Computed values

Compound  Space group  Theory  Result
Na3Pa2TaN6  C2/m  HSE06  calculated electronic band gap 2.64 eV
hexagonal Mo4Fe3  P6/mmm, #191  r2SCAN  largest local spin moment inside an integration sphere 2.38 μ_B
triclinic SrGeO3  P-1, #2  r2SCAN  single-crystal elastic constant C44 32.4 GPa; single-crystal elastic constant C55 43.8 GPa; single-crystal elastic constant C66 10.7 GPa; single-crystal elastic constant C14 3.2 GPa; single-crystal elastic constant C15 0.0 GPa; single-crystal elastic constant C16 -1.7 GPa
hexagonal Zr6NiAu2  P-62m, #189  r2SCAN  ρλ product along the least favorable axis 23.9 ×10⁻¹⁶ Ω m²
orthorhombic Tl2AgMnBr5  Cmc2_1, #36  r2SCAN+U+rVV10  ⟨V_Bader⟩(Tl) 30.2 Å³; ⟨V_Bader⟩(Ag) 22.6 Å³; ⟨V_Bader⟩(Mn) 12.9 Å³; ⟨V_Bader⟩(Br) 33.3 Å³
tetragonal Mg12In3Bi  P4/mmm, #123  r2SCAN  N_5s(EF) of In in states/(eV·In atom) 0.063; N_5p(EF) of In in states/(eV·In atom) 0.76; N_6s(EF) of Bi in states/(eV·Bi atom) 0.024; N_6p(EF) of Bi in states/(eV·Bi atom) 0.36
monoclinic K3WF7  Cm, #8  r2SCAN+U  magnetization M 0.18 μB per atom
tetragonal VWCr  I4mm, #107  r2SCAN  interband imaginary permittivity ε″ at 3 eV 22; interband imaginary permittivity ε″ at 5 eV 18
triclinic MgFeP2O7  P-1, #2  HSE06  calculated electronic band gap 4.32 eV
orthorhombic BiTaO4  Pnc2, #30  r2SCAN  m*_DOS (electrons) 3.3 m0; effective DOS Nc (T = 300 K) 1.5e+20 per cm³; splitting between the lowest and second-lowest conduction bands 0.00 eV; effective mass of holes 1.9 m0; valence band DOS mass 4.5 m0; effective valence band density of states (300 K) 2.4e+20 per cm³
tetragonal Y2Rh5SnB2  P4/mbm, #127  r2SCAN  optical absorption per unit volume of a small spherical particle in water between 400 and 700 nm 14 μm²/μm³; optical absorption per unit volume of a small spherical particle in water between 700 and 1350 nm 6.1 μm²/μm³
trigonal La3SbTe2  P-3m1, #164  r2SCAN+rVV10  interband imaginary permittivity ε″ at 0.5 eV 3.5; interband imaginary permittivity ε″ at 0.75 eV 1.2; interband imaginary permittivity ε″ at 1 eV 0.82; interband imaginary permittivity ε″ at 1.25 eV 1.2; interband imaginary permittivity ε″ at 1.5 eV 2.0; interband imaginary permittivity ε″ at 2 eV 4.8
monoclinic Y3Ir3Si  C2/m, #12  r2SCAN  N_4d(EF) of Y in states/(eV·Y atom) 0.41; N_5d(EF) of Ir in states/(eV·Ir atom) 0.30; N_3p(EF) of Si in states/(eV·Si atom) 0.31
Ca2LaMg5  I4/mmm  r2SCAN  R(450 nm) 58 %; R(550 nm) 69 %; R(633 nm) 66 %; R(650 nm) 65 %
tetragonal CaIn2Bi5  I4/mmm, #139  r2SCAN+rVV10  plasma frequency 5.99 eV; Fermi-surface rms average of vF 8.56 ×10⁵ m/s; resistivity–mean free path product (ρλ) 12.5 ×10⁻¹⁶ Ω m²; minimum unscreened plasma frequency 5.79 eV; max. plasma freq. 6.39 eV; ρλ product along the best axis 10.8 ×10⁻¹⁶ Ω m²
rhombohedral Li2YInBr6  R3, #146  r2SCAN+rVV10  m*_DOS (electrons) 14 m0; effective DOS Nc (T = 300 K) 1.3e+21 per cm³; splitting between the lowest and second-lowest conduction bands 0.01 eV; effective mass of holes 3.4 m0; valence band DOS mass 6.1 m0; effective valence band density of states (300 K) 3.8e+20 per cm³
orthorhombic Sc6Rh5Pt  Cmmm, #65  r2SCAN  R(450 nm) 28 %; R(550 nm) 44 %; R(633 nm) 59 %; R(650 nm) 61 %
TbFe2B2  I4/mmm  r2SCAN  mean atomic volume 12.1 Å^3/atom
tetragonal PaCuGeO  P4/nmm, #129  r2SCAN  plasmonic figure of merit −ε′/ε″ at 633 nm 0.34; percentage of solar radiation absorbed by an opaque slab 45 %; daylight transmittance of a 10 nm film 31 %; width of the hyperbolic region 0.00 eV; avg. Im ε_inter for λ from 800 to 2500 nm 35
tetragonal MgCd4O5  I4/mmm, #139  r2SCAN  hull distance 60 meV atom⁻¹; cohesive energy 3.56 eV atom⁻¹; volumetric mass density 7.39 g cm⁻³
triclinic Ti4Ta2Nb  P-1, #2  r2SCAN  mean Bader charge on titanium atoms 0.56 e; mean Bader charge on tantalum atoms -0.83 e; mean Bader charge on niobium atoms -0.57 e
orthorhombic Rh2In2Ga  Immm, #71  r2SCAN  mean Bader charge on rhodium atoms -0.84 e; mean Bader charge on indium atoms 0.61 e; mean Bader charge on gallium atoms 0.47 e
trigonal La3SbSe2  P-3m1, #164  r2SCAN+rVV10  Vzz at the Sb nucleus 1.53 ×10²¹ V/m²; Sb-site field-gradient asymmetry parameter 0.00; modulus of the antimony nuclear quadrupole coupling e²Qq/h 20.1 MHz; frequency of the uppermost Sb NQR line 6.03 MHz; Vzz at the Se nucleus -1.28 ×10²¹ V/m²; Se-site field-gradient asymmetry parameter 0.00
hexagonal Na6MgS4  P6_3mc, #186  r2SCAN  m*_DOS (electrons) 0.31 m0; effective DOS Nc (T = 300 K) 4.4e+18 per cm³; splitting between the lowest and second-lowest conduction bands 1.27 eV; effective mass of holes 1.7 m0; valence band DOS mass 2.3 m0; effective valence band density of states (300 K) 8.7e+19 per cm³